Ge₅Sn₃ (space group P3m1), +1% biaxial strain in the (0001) plane, other dimensions held | PBEsol | energy relative to the unstrained structure: 1.937 meV per atom | mean in-plane stress (negative in compression): 1.301 GPa
Ga₄SSe₃ (space group P3m1), +2% biaxial strain in the (0001) plane | SevenNet-0+D3(BJ) (machine-learned potential) | energy relative to the unstrained structure: 5.550 meV per atom | mean in-plane stress (negative in compression): 1.830 GPa
Ni₂Pd (space group Immm), -0.75% uniaxial strain along [001] | MEAM (force field) | energy relative to the unstrained structure: 0.386 meV per atom | σ_uniaxial (tensile > 0): -1.346 GPa
wurtzite AsIn (space group P6₃mc), -1.5% biaxial strain in the (0001) plane | PET-OMAD-S (machine-learned potential) | energy relative to the unstrained structure: 4.478 meV per atom | mean in-plane stress (negative in compression): -1.716 GPa
Al₆N₈SnZn (space group Pm), -3% uniaxial strain along [010] | SevenNet-l3i5 (machine-learned potential) | energy relative to the unstrained structure: 8.455 meV per atom | σ_uniaxial (tensile > 0): -8.065 GPa
CuLi₂O₂ (space group C2/c), -0.5% uniaxial strain along [100] | LDA | energy relative to the unstrained structure: 0.154 meV per atom
zinc-blende CdTe (space group F-43m), +1% biaxial strain in the (110) plane, other dimensions held | PET-OMAD-S (machine-learned potential) | energy relative to the unstrained structure: 1.980 meV per atom | mean in-plane stress (negative in compression): 0.909 GPa
zinc-blende GeSi, +0.8% biaxial strain in the (110) plane | PBE | energy relative to the unstrained structure: 1.499 meV per atom | mean in-plane stress (negative in compression): 1.355 GPa
Ge₃Si (space group P3m1), -1.2% uniaxial strain along [1-100] | PET-OMAD-S (machine-learned potential) | energy relative to the unstrained structure: 1.110 meV per atom | σ_uniaxial (tensile > 0): -1.363 GPa
Co₃NiSi₈ (space group R3̄m), -3% biaxial strain in the (0001) plane, other dimensions held | MACE-MPA-0 (machine-learned potential) | energy relative to the unstrained structure: 35.82 meV per atom | mean in-plane stress (negative in compression): -15.40 GPa
Mo₃W₄ (space group Fmm2), -1% biaxial strain in the (001) plane | PET-OMAD-S (machine-learned potential) | energy relative to the unstrained structure: 4.252 meV per atom | mean in-plane stress (negative in compression): -4.461 GPa
MgCd2STe2 (space group Imm2), +2% biaxial strain in the (100) plane | PET-OMat-S (machine-learned potential) | energy relative to the unstrained structure: 4.933 meV per atom | mean in-plane stress (negative in compression): 1.246 GPa